Calculated properties

With r2SCAN+rVV10, we obtain for Sr-doped Pbcn HfO2 (3.12 cat.% Sr) with compensating O vacancies on 1.56% of O sites (clamped to the polar phase's (001) plane at -3% biaxial strain, in its own lowest orientation, one quasi-random Hf31SrO63 cell) an effective coordination number around Sr of 5.8, an average length of bonds to Sr of 2.433 Å, an effective coordination number around Hf of 5.7, an average length of bonds to Hf of 2.065 Å, an effective coordination number around O of 2.8 and an average length of bonds to O of 2.067 Å.

With r2SCAN+rVV10, we obtain for strontium-doped ZrO2 in the polar Pca2_1 phase, Sr on 3.12% of cation sites with compensating V_O on 1.56% of O sites ((111) film at -2% biaxial strain, one quasi-random Zr31SrO63 cell) an effective coordination number around Sr of 6.3, an average length of bonds to Sr of 2.429 Å, an effective coordination number around Zr of 6.7, an average length of bonds to Zr of 2.130 Å, an effective coordination number around O of 3.4 and an average length of bonds to O of 2.131 Å.